We ran r²SCAN on the La-Co-Zn compound LaCoZn in P-62m and found that its density is 7.648 g/cm³, its mean distance to the nearest neighbour is 2.715 Å, its lattice constant a is 7.123 Å, its lattice constant c is 3.901 Å and its mean distance from the Co site to its first shell of neighbours is 2.786 Å.
When the Cr-W-Co compound Cr₂WCo₅ in Cmmm is calculated with r²SCAN (remark: doubtful), the density is 10.35 g/cm³, the mean distance to the nearest neighbour is 2.478 Å, the lattice constant a is 7.295 Å, the lattice constant b is 7.525 Å, the lattice constant c is 3.405 Å and the mean distance from the W site to its 12 nearest neighbours is 2.589 Å.